Simulation summary

We ran r2SCAN+rVV10 in VASP on a coherent Ru film on TiN(111) whose next N plane is entirely O (remark: this method missed its lab check on wetting; an idealized termination) and found that its binding energy per atom of the first monolayer against free atoms (positive if bound) is 3.89 eV.

We ran ωB97X-D3(BJ) on gaseous Ir(iPr-amd)(CO)⁻ (doublet, anion of: carbonyl(N,N'-diisopropylacetamidinato)iridium) and found that its Hirshfeld charge on the Ir atom is -0.18 e, its Hirshfeld charge on the N,N'-diisopropylacetamidinato ligand is -0.44 e, its Hirshfeld charge on the carbonyl ligand is -0.38 e, its Hirshfeld spin population on the Ir atom is 0.83, its Hirshfeld spin population on the N,N'-diisopropylacetamidinato ligand is 0.11 and its Hirshfeld spin population on the carbonyl ligand is 0.05.

When the reaction CCCHCO* → CHCC* + CO* on Co(0001) is calculated with rev-vdW-DF2 (remark: not checked against measurements), the reaction energy (each species adsorbed separately) is -0.33 eV.

We ran GGA-PBEsol on F_O in a stack of (001)-oriented m-HfO₂ between (111)-oriented TiN electrodes (2.2 Å from the electrode's outer plane at interface 1, at a site bonded to 2 Hf + 1 Ti, 6.3×10¹³ per cm²) (remark: one site in one model; not checked against measurements) and found that its formation energy at the electrode's Fermi level (against F2 molecules and O2 molecules) is 0.81 eV.

When Ir(CH₂CHCH₂)(CO)₃ + SiH₂Cl₂ → IrCl(CO)₃ + SiH₂ClCH₂CHCH₂ (gas-phase ligand exchange) is calculated with ωB97X-D3(BJ), the reaction entropy at 298 K and 1 bar is 31.1 J/(mol K) and the zero-point contribution to the reaction enthalpy is -2.6 kJ/mol.

We ran scalar-relativistic r2SCAN on a two-atom system of uncharged Cu and Rh in free space (lowest electronic state found) and found that its highest occupied orbital energy (0.7 Å apart) is -4.67 eV, its highest occupied orbital energy (0.8 Å apart) is -4.73 eV, its highest occupied orbital energy (0.9 Å apart) is -4.70 eV, its highest occupied orbital energy (1 Å apart) is -4.62 eV, its highest occupied orbital energy (1.1 Å apart) is -4.53 eV and its highest occupied orbital energy (1.2 Å apart) is -4.49 eV.

We ran r²SCAN on an O atom (bonded to 2 In and 1 Ga; 2.80 Å from the defect) at an O vacancy holding one H (charge -1; as H on metal; the missing O was bonded to 2 In and 1 Ga; nearest metals In at 1.8 Å, Ga at 2.1 Å, In at 2.4 Å, In at 3.5 Å and Ga at 3.5 Å) in amorphous InGaZnO4 (cooled at 270 K/ps) (remark: such values missed their lab check; a learned potential made the glass; it may ionize in a larger cell; metals trap two of the electrons, and in HSE06 such forms are almost never as stable as charge +1) and found that its quadrupole coupling C_Q of ¹⁷O is 5.92 MHz and its field-gradient asymmetry η is 0.56.

When the aqueous reaction Ti(OH)₃-NHTi(OH)₃ + Cl⁻ (Ti–N cleavage, cluster model of an oxidized Ti nitride surface) (3 further explicit waters, etchant at 1 mol/L, a path on which the metal first binds the new group) is calculated with ωB97M-V/SMD//B3LYP-D4 (remark: this method missed its lab check; a lower path may exist; the metal has fewer neighbors than in many solids, so may react far more easily than its film; the metal may hold too few waters; ωB97M-V's barriers on metals are below measured ones; forms with a further bridge, which can be much lower, were left out), the Gibbs energy barrier at 25 °C (largest rise from the reactants or any minimum reached first) is 116.0 kJ/mol and the log10 of the Eyring rate per bond in s⁻¹ (25 °C, 1 mol/L of etchant) is -7.5.